Calculated properties

Calculations on the Ag_Mg defect in Cs2Mg2Br3I3 in P-6m2, #187 (1 out of 6) with r²SCAN yield a calculated widest gap near the Fermi level of 3.894 eV and a calculated gap between filled and empty levels of 0.000 eV.

With HSEsol, we obtain for the N_C defect (site 4 of 6) in TiSiC2 in P3m1, #156 (1 out of 18) (remark: doubtful: the k-mesh, or the interpolation on it, may be too coarse) a calculated widest gap near the Fermi level of 0.812 eV and a calculated gap between filled and empty levels of 0.218 eV.

Calculations on tantalum niobium oxide (Ta3NbO10) in Amm2, #38 with PET-OMat-S (machine-learned potential) yield a volume of 17.8 Å³ per atom.

With r2SCAN+D3(BJ), we obtain for a 2D sheet of copper tungsten sulfide (Cu2WS4) in P-42m, #111 (number of layers: 4) a calculated smallest direct gap of 1.757 eV.

With PBEsol, we obtain for the (110) chalcopyrite CdGeP2 surface in I-42d, #122 (8.1 Å thick film) a surface energy of 0.72 J/m².

Calculations on the neutral Ge_Si defect (site 1 of 2) in Sn2Si3Ge5 in Cm, #8 (30-atom supercell, referenced to the pure elements) with SevenNet-0 (machine-learned potential) yield a defect formation energy of 0.03 eV.

With PBE, we obtain for the neutral V_C defect (next to 4 Ta and 2 Ti) in tantalum titanium carbide (TaTiC2) in P4/mmm, #123 (periodic cell with 32 atoms) a density of states within about 0.4 eV of the Fermi level of 0.287 states/eV per atom.

With PET-MAD-S 1.6 (machine-learned potential), we obtain for a 2D sheet of Sb4TeS5 (remark: doubtful: it relaxed to a cell whose proportions differ from the given one's by over 8%) an energy of formation of -0.21 eV per atom.

With PBEsol+D3, we obtain for the (100) surface of orthorhombic ZnGeN2 in Pna21 (13.6 Å film) an ionization potential of 5.43 eV.

With PBEsol, we obtain for the Ge_In defect in indium gallium sulfide (InGa3S6) in R3, #146 (1 out of 4) a calculated widest gap near the Fermi level of 0.328 eV and a calculated gap between filled and empty levels of 0.000 eV.

Calculations on a neutral Ga vacancy (site 1 of 5) in Ga5AlN6 in Cm (24-atom cell, from the pure elements) with PET-OMat-S (machine-learned potential) yield a defect formation energy of 7.08 eV.

Calculations on the (001) surface plane of galena (PbS) in Fm-3m, #225 (12.0 Å thick film) with HSEsol yield a calculated smallest direct gap of 1.805 eV. Measurements on bulk PbS (rocksalt, Fm-3m) find a smallest direct gap of 0.41 eV (300 K).